Simulation summary

- SrCuGe (110) surface (I41md), 12.1 Å thick layer: PBEsol electronic DOS in a window of about ±0.2 eV centered on the Fermi energy 0.616 states/eV per atom
- 4H-NbSe2 (P-6m2), Hf(Nb) defect (site 3 of 3), site fraction 1/12: GFN1-xTB (tight binding) electronic DOS in a window of about ±0.4 eV centered on the Fermi energy 1.031 states/eV per atom
- Rb2NaP (P63/mmc): r2SCAN+SOC harmonic mean of the directional hole effective masses 1.278 m_0
- MnIrCoPb (Imm2): HSE12s V/N 16.3 Å^3/atom
- YRu4As6P6 (R-3): PBEsol formation enthalpy -0.56 eV per atom
- BaLaTe2 (R-3m): r2SCAN+SOC electronic DOS in a window of about ±0.2 eV centered on the Fermi energy 0.517 states/eV per atom, Fermi-surface average of v_F 4.935 10⁵ m/s
- Na5CuO2S (P4/mmm), Mg(Cu) defect, site fraction 1/4: r2SCAN lattice parameter a 4.514 Å, unit-cell parameter c 8.209 Å, ⟨d⟩ from the doped site to its 2 NNs 1.850 Å, relative change in volume per atom 1.359 %
- Bi5S7 (C2/m), neutral V(S) defect (site 3 of 4), 36-atom supercell: BEEF-vdW electronic DOS in a window of about ±0.4 eV centered on the Fermi energy 0.219 states/eV per atom
- CaCu2Al3 (P6/mmm): r2SCAN (remark: doubtful) electronic DOS in a window of about ±0.4 eV centered on the Fermi energy 0.286 states/eV per atom
- Sr2PdGa10 (101) surface (I4/mmm), 12.9 Å thick layer: SG4 (remark: doubtful) electronic DOS in a window of about ±0.2 eV centered on the Fermi energy 0.333 states/eV per atom
- LaRuCoB2 (I-4m2): PBEsol electronic DOS in a window of about ±0.2 eV centered on the Fermi energy 0.333 states/eV per atom, G_Hill 69.70 GPa, isotropic Young's modulus in the Voigt–Reuss–Hill (VRH) scheme 178.0 GPa, elastic tensor component C11 285.6 GPa, elastic tensor component C12 103.9 GPa, elastic tensor component C13 70.30 GPa
- Ba2MgAu (11-20) surface (R3m), 4.7 Å thick layer: r2SCAN calculated band gap E_g 0.00 eV
- ordered Sr0.5Ca0.5CuP (P-3m1): PBEsol (remark: doubtful: it relaxed to a cell whose proportions differ from the given one's by over 8%) electronic DOS in a window of about ±0.4 eV centered on the Fermi energy 0.190 states/eV per atom
- Ni2Pd4AgBi (P4/mmm): r2SCAN theoretical density 11.62 g cm⁻³, ⟨d_NN⟩ 2.775 Å, lattice parameter a 5.604 Å, unit-cell parameter c 3.912 Å, average distance between Pd and its 12 nearest neighbours 2.790 Å, average distance between Ni and its 12 nearest neighbours 2.790 Å
- ordered Ga0.75Al0.25P0.75As0.25 (Pmm2), neutral V(Ga) defect (site 3 of 3), 32-atom supercell: r2SCAN (remark: doubtful: the moment doesn't fit the electron count, so bands are partly filled on this k-mesh) net spin magnetisation per cell 1.796 μ_B, maximum spin magnetic moment on a single atom 0.371 μ_B
- In3Ga4P4As3 (R3m), neutral In(As) defect (next to 1 Ga and 3 In), 42-atom supercell: GAM (remark: doubtful: the moment doesn't fit the electron count, so bands are partly filled on this k-mesh) net spin magnetisation per cell 0.664 μ_B, maximum spin magnetic moment on a single atom 0.097 μ_B
- YSc2Ni3 (P4/mmm): PET-OMat-S (machine-learned potential) V/N 16.9 Å^3/atom
- Zr2CoGa3 (P63/mmc): HSE06 electronic DOS in a window of about ±0.4 eV centered on the Fermi energy 0.668 states/eV per atom
- TiMo2 (110) surface (I4/mmm), 6.6 Å thick layer: r2SCAN ⟨d_NN⟩ 2.637 Å, slab thickness d between the centres of the outermost atoms 4.319 Å, min. internuclear distance 2.594 Å
- Ag2Cu5 (11-20) surface (R-3m), 5.3 Å thick layer: r2SCAN electronic DOS in a window of about ±0.2 eV centered on the Fermi energy 0.321 states/eV per atom
- LaRhSi (001) surface (P213), 9.5 Å thick layer: HSE12s+SOC electronic DOS in a window of about ±0.2 eV centered on the Fermi energy 0.612 states/eV per atom
- CdHg2S3 (Cmc21): HSE06 V/N 25.8 Å^3/atom
- Mg2Ge2P3Sb (C2): PBEsol formation enthalpy -0.21 eV per atom
- IrSbTe (001) surface (P213), 12.8 Å thick layer: N12-SX ionization energy 4.92 eV